ordered Ta₀.₅Nb₀.₅O₂ (Cmmm), at a pressure of 6 GPa | DFT (PBE) | DOS within ~0.2 eV of EF 0.461 states/eV per atom
ordered Ge₀.₅Sn₀.₅Cl₂ (C2/m) | rev-vdW-DF2 | formation energy from the elements -1.02 eV atom⁻¹
Ti4CoAl7 (Pmmm) | DFT (PBE) (remark: not the ground state) | net magnetic moment μ 0.11 μB/atom
ordered In₀.₇₅Ga₀.₂₅Se (P3m1) | PBE+D3(BJ) (remark: doubtful: the gap is so narrow that the bands may be inverted) | effective mass of electrons 0.07 mₑ
PbCdTe2 (R-3m) | DFT (PBEsol) | mean atomic volume 30.1 A^3/atom
tantalum tungsten vanadium phosphide TaWVP₃ (Cm) | PET-OMAD-S (machine-learned potential) | mean atomic volume 14.2 A^3/atom
HfMo2N3 (C2/m), C2/m order with 33% unlike pairs | DFT (PBE) | formation energy from the elements -0.74 eV atom⁻¹
Sr₃BAsO₃ (P6₃/mmc) | r²SCAN+D3(BJ)-ATM (remark: doubtful) | directional harmonic mean hole mass ⟨1/mh*⟩⁻¹ 1.166 mₑ